Calculated properties

Ti3Nb3W2Al4 in I4/mmm by HSE06 => energy of formation -0.3 eV/atom
Mg5 Sb4 Sr1 in P3̄m1 by r2SCAN+rVV10 (remark: doubtful: it includes the strain energy of another functional's geometry) => energy of formation -0.7 eV/atom